Calculated properties

We ran DFT-PBEsol on orthorhombic SSc3Se2 (Immm) and found that its min. optical phonon freq. at Γ (imag. as negative) is 83.55 cm^-1.